Calculated properties

We ran HSE on a sheet of InTe (two layers, parallel, Te over Te) and found that its calculated smallest direct gap is 1.886 eV. We ran HSE on an atomically thin sheet of PtSSe and found that its calculated smallest direct gap is 2.449 eV. We ran HSE on an atomically thin sheet of ordered In0.5Ga0.5S (180°-twisted bilayer, S-on-In stacking) and found that its calculated smallest direct gap is 2.450 eV. We ran LDA on an atomically thin sheet of GaSe (parallel-stacked bilayer, Se on top of Ga) and found that its calculated smallest direct gap is 1.436 eV. We ran PBEsol+D3(BJ) on a sheet of InGaSe2 (two layers, parallel, Se over In) and found that its calculated smallest direct gap is 1.041 eV. We ran HSE06@PBE on a sheet of CdInAlS4 (two layers, parallel, S over S) and found that its calculated smallest direct gap is 1.876 eV. When a sheet of BiSbS3 is calculated with HSEsol, the calculated smallest direct gap is 1.643 eV. We ran r²SCAN on an atomically thin sheet of WTe2 (180°-twisted bilayer with Te in the hollow position) and found that its calculated smallest direct gap is 1.205 eV. We ran LDA on an atomically thin sheet of WS2 (180°-twisted bilayer, S-on-W stacking) and found that its calculated smallest direct gap is 1.869 eV. We ran PBE+D3(BJ) on an atomically thin sheet of InS (double layer, interlayer rotation 180°, S–S eclipsed across the interface) and found that its calculated smallest direct gap is 1.601 eV. We ran HSE06@PBE on an atomically thin sheet of InSbSeTe2 and found that its calculated smallest direct gap is 1.226 eV. We ran LDA on a sheet of HfS2 (two layers, parallel, S over Hf) and found that its calculated smallest direct gap is 1.857 eV.